{"compound": "NNi6Y3", "space_group": "C2/m, no. 12", "method": "r2SCAN", "remark": "the magnetic order is undecided", "largest local moment [μB]": 0.46, "spontaneous magnetization [T]": 0.11, "unsigned degree of spin polarisation at EF [%]": 32, "energetic preference for ferromagnetism over the lowest-lying alternative ordering [meV per magnetic atom]": 0.0}
{"compound": "FeO5ScZn2", "space_group": "Pm, no. 6", "method": "r2SCAN+U", "largest local moment [μB]": 3.81, "spontaneous magnetization [T]": 0.00, "energetic preference for ferromagnetism over the lowest-lying alternative ordering [meV per magnetic atom]": -135}
{"compound": "FeO3", "space_group": "I222, no. 23", "method": "HSE06", "HSE06 mean altermagnetic band splitting [eV]": 0.066}
{"compound": "B6LuMnZr", "space_group": "Pbam, no. 55", "method": "r2SCAN", "V/N [Å³/atom]": 9.5}